KNd2AgS4 [Cmcm]
functional: r²SCAN+rVV10
average volume per atom: 25.4 Å³ per atom